Computed values

With LDA, we obtain for CoMoZrHf (P4mm, #99) a net spin moment of 0.0 μB per atom.

Calculations on MoYGe (P4/nmm, #129) with r²SCAN yield a net spin moment of 0.1 μB per atom.